DFT results

According to HSE06, $\mathrm{As_{Pd}}^{0}$ in rhombohedral Pd$_6$Ba$_2$GeAs (R$\bar{3}$m) (periodic cell with 30 atoms) has a DOS within ~0.4 eV of E$_F$ of 0.305 states/eV per atom.
At the r2SCAN level, $\mathrm{Hf_{W}}$ in hexagonal WFe$_2$ (P6$_3$/mmc) (25% Hf substitution) shows a DOS within ~0.4 eV of E$_F$ of 0.923 states/eV per atom, a DOS spin polarization near E$_F$ of 1.42 %, a total spin magnetic moment of the cell of 17.12 Bohr magnetons and a largest atomic spin magnetic moment of 2.408 Bohr magnetons.